a Si dangling bond (backed by three Si) near the interface of SiO2 on Si0.75Ge0.25(001) strained to Si (0.8 Å into the Si0.75Ge0.25 from interface 2) was studied in TASK (remark: one site in one model; the same calculation in HSE06 failed its lab check on Si and SiC), where its transition level above valence band of Si0.75Ge0.25 (0/-1) equals 0.53 eV.
An O atom (bonded to 2 In and 1 Zn; 3.29 Å from the defect) at an O vacancy holding one H (charge +1; as H on metal; the missing O was bonded to 1 In, 1 Ga and 2 Zn; nearest metals Ga at 1.8 Å, Zn at 2.0 Å, In at 2.1 Å, Zn at 2.7 Å and Zn at 3.0 Å) in amorphous In-Ga-Zn oxide (In:Ga:Zn = 5:1:6) was studied in r²SCAN (remark: not checked against measurements; a learned potential made the glass; without the cell's charged background, about 0.2 eV higher per unit of positive charge; with the core hole its sign may differ), where its initial-state O 1s binding-energy shift (relative to its element's mean in the defect-free film) equals -0.19 eV and its initial-state O 1s binding-energy shift (relative to the same atom without the defect) equals -0.03 eV.
Within optB86b-vdW on r²SCAN geometries, Al replacing N in V2N (P-31m) (the lowest of the inequivalent sites, rich limits set by the pure elements or spontaneous vacancies, ignoring other compounds) (remark: not checked against measurements) is found to have a solution energy (V-rich, Al from bulk Al) of 3.93 eV and a solution energy (N-rich, Al from bulk Al) of 7.22 eV.
Si (Fd-3m) (under a constant hydrostatic tension of 2 GPa, in tension along [100], other stresses relaxed, stress and strain counted from the hydrostatic state) was studied in r²SCAN, where its volume change (at 30% tensile strain) equals 20.1 % and its volume change (at 32.5% tensile strain) equals 19.4 %.
Interstitial F in Ni2Si (Pnma) (under 1 bar of F2, if no compound forms) was studied in PBEsol on rescaled r²SCAN geometries (remark: not checked against measurements), where its log10 of the solubility in F atoms per host atom (100 °C) equals -22.3, its log10 of the solubility in F atoms per host atom (400 °C) equals -14.3 and its log10 of the solubility in F atoms per host atom (800 °C) equals -10.6.
YPd (Cmcm) was studied in r²SCAN + spin-orbit coupling + Boltzmann transport (remark: the same calculation in r2SCAN missed its lab check), where its phonon-limited resistivity at 673 K (along a) equals 36.5 μΩ cm, its phonon-limited resistivity at 673 K (along b) equals 64.1 μΩ cm, its phonon-limited resistivity at 673 K (along c) equals 26.2 μΩ cm and its phonon-limited resistivity at 673 K (averaged over directions) equals 36.9 μΩ cm.
Within HSE, interstitial H in hexagonal La2O3 (P-3m1) (net spin 1 μB at charge 0 and 0 μB at charge -1, in a metastable form at charge 0) (remark: one charge is never the lowest (negative U); such barriers missed their lab check, and real ones can be far lower) is found to have a classical capture barrier from the configuration-coordinate curves (electron capture at charge 0) of 0.94 eV and a Marcus capture barrier (electron capture at charge 0) of 1.11 eV.
the gas-phase dissociative ionization e⁻ + AlFI2 → AlFI⁺ + I + 2 e⁻ was studied in CCSD(T)//ωB97X-D3(BJ) (remark: not checked against measurements), where its thermochemical threshold energy at 0 K equals 11.12 eV.
Within DD-PBE0 on HSE06 geometries, the O self-interstitial next to C replacing Al in sapphire (Al2O3) (charge +2, spin 1/2, about C1 symmetry, nucleus: Al with 6 O at 1.82 to 2.00 Å, 1.92 Å from the atom with the most spin) (remark: the isotropic part lacks core polarization) is found to have an isotropic ²⁷Al hyperfine coupling a of -19.1 MHz and an axial ²⁷Al hyperfine coupling b (A∥ = a + 2b) of 1.04 MHz.
SnO2 (P42/mnm) with As on 6.25% of the Sn sites (1.7×10²¹ cm⁻³) (periodic array of neutral dopants, at the undoped r2SCAN lattice, no spin-orbit coupling) was studied in TASK on r²SCAN geometries (remark: the same calculation in HSE06 missed its lab check; the mass is rough, as the band is strongly mixed), where its optical effective mass of the electrons equals 0.476 m_e and its unscreened plasma energy equals 2.24 eV.
Within rev-vdW-DF2, the reaction CCHCHCHCHO* + O* → CCHCHCHCO* + OH* on Rh(211) (remark: this method missed its lab check) is found to have an activation barrier from the separately adsorbed reactants of 1.50 eV.
Within GGA-PBEsol, polar orthorhombic (Pca21) Hf0.5Zr0.5O2 with Ce on 6.25% of the cation sites ((001) film at -2% biaxial strain, one quasi-random Hf15Zr15Ce2O64 cell, uniform polarization reversal with the polar and spacer layers swapping roles) (remark: the same calculation in r2SCAN+rVV10 missed its lab check; real films switch at far lower fields) is found to have an intrinsic coercive field from the path's steepest slope (forward) of 12.4 MV/cm and an intrinsic coercive field from the path's steepest slope (backward) of 12.2 MV/cm.
Within ωB97M-V//r²SCAN+rVV10, SiMe3(NMe2) adsorbed on chlorinated monoclinic HfO2(-111), with 2.3 terminal Cl and 6.9 bridging Cl per nm² (coverage 0.76 per nm², intact) (remark: not checked against measurements) is found to have an adsorption energy (negative if bound) of -0.60 eV.
HCl adsorbed on Ni/Si-terminated NiSi(111) was studied in detailed balance with unit sticking on rev-vdW-DF2 (remark: this method missed its lab check on binding energies), where its log10 of the desorption rate constant in s⁻¹ (200 °C) equals 11.5, its log10 of the desorption rate constant in s⁻¹ (300 °C) equals 11.9 and its log10 of the desorption rate constant in s⁻¹ (400 °C) equals 12.1.
rutile TiO2 with 1 Al for Ti and 1 Ta for Ti in 8 formula units (lowest arrangement found, (110) film at -2% biaxial strain, space group Cm, the ideal rutile cell's axes a ≤ b) was studied in r²SCAN+rVV10 (remark: not checked against measurements; for one orientation of the dopants; undoped rutile TiO2 comes out much too soft; includes local shifts around the defects), where its mean polar displacement of Ti along a equals 0.024 Å, its mean polar displacement of Ti along b equals 0.024 Å and its mean polar displacement of Ti along c equals 0.024 Å.
Within r²SCAN + transition-state theory, H_i defect in amorphous In-Zn oxide, cation ratio In:Zn = 1:1 (162-atom sample no. 6) (remark: a learned potential made the glass; the activation energy is too high, to judge by measurements) is found to have a log10 of the defect's diffusivity in cm²/s (charge +1, at 100 °C) of -16.4, a log10 of the defect's diffusivity in cm²/s (charge +1, at 200 °C) of -13.5, a log10 of the defect's diffusivity in cm²/s (charge +1, at 300 °C) of -11.6 and a log10 of the defect's diffusivity in cm²/s (charge +1, at 400 °C) of -10.3.
a slab model of the orthorhombic Pbcn Hf0.5Zr0.5O2 (111) surface (free-standing, 5 cation layers) (indexed on a 4.9 × 5.7 × 5.2 Å cell, Hf and Zr in alternate planes, with 2 H2O taken up on each face per 48 Å² cell) was studied in r²SCAN+rVV10 (remark: not checked against measurements; sensitive to the arrangement of H), where its effective coordination number in cation layer 1 (counted from the face with the higher vacuum level) equals 5.5, its effective coordination number in cation layer 2 (counted from the face with the higher vacuum level) equals 5.8, its effective coordination number in cation layer 3 (counted from the face with the higher vacuum level) equals 5.8, its effective coordination number in cation layer 4 (counted from the face with the higher vacuum level) equals 5.8 and its effective coordination number in cation layer 5 (counted from the face with the higher vacuum level) equals 5.5.
Within PBEsol at r²SCAN's lattice, the C self-interstitial next to P replacing Si in 4H-SiC (4H polytype, charge +1, Cs symmetry, local vibrational mode: the 3rd highest of 4, an asymmetric Si-C-Si stretch) (remark: the ground state's spin is unsure; may lie within the host's longitudinal optical band) is found to have a harmonic wavenumber of 976 cm-1.
Within r²SCAN, an O atom (bonded to 1 In, 1 Ga and 1 Zn; 3.65 Å from the defect) at an O vacancy (charge 0; the missing O was bonded to 2 In and 2 Zn; nearest metals In at 1.7 Å, In at 2.2 Å, Zn at 2.2 Å, Zn at 2.6 Å and In at 3.4 Å) in In-Ga-Zn oxide (amorphous, 4:2:3 metal atomic ratio) (remark: such values missed their lab check; a learned potential made the glass) is found to have a quadrupole coupling C_Q of ¹⁷O of 4.01 MHz and a field-gradient asymmetry η of 0.42.
unsupported single-layer h-BN containing one N monovacancy (V_N) with a single Si atom on it (the relaxed defect's two sides differ, and one is called the upper) was studied in HSE06-D3(BJ) on r²SCAN+rVV10 geometries (remark: r2SCAN+rVV10 missed the one such barrier measured; partly strain, at r2SCAN+rVV10's lattice constant), where its energy relative to the free atom (at the transition state for passing through) equals -2.44 eV and its energy relative to an adatom on the pristine sheet (at the transition state for passing through) equals -1.66 eV.
the gas-phase reaction Al(CH2CHCH2)I2 → AlI + CH2CHCH2I was studied in ωB97M-V//PBE0-D3(BJ) (remark: not checked against measurements), where its reaction enthalpy at 298 K equals 246.0 kJ/mol.
the reaction Ta(N(CH3)2)4(NH)* → Ta(HN(CH3)2)(N(CH3)2)3N* on N-terminated ε-TaN(10-11) was studied in r²SCAN+rVV10//rev-vdW-DF2 (remark: this method puts whole depositions too far uphill), where its reaction energy (each species adsorbed separately) equals -0.26 eV.
Within RPBE//rev-vdW-DF2, the reaction CHCHCCH* → CHCCHC* + H* on Ir(211) is found to have an activation barrier from the adsorbed reactant of 0.64 eV.
layered hexagonal (held flat) GaN with In on 16.7% of the cation sites (stress-free, one quasi-random Ga40In8N48 cell) was studied in HSE06 on r²SCAN+rVV10 geometries (remark: not checked against measurements), where its highest filled level relative to the wurtzite phase's (aligned at the anions) equals 0.32 eV and its lowest empty level relative to the wurtzite phase's (aligned at the anions) equals -0.01 eV.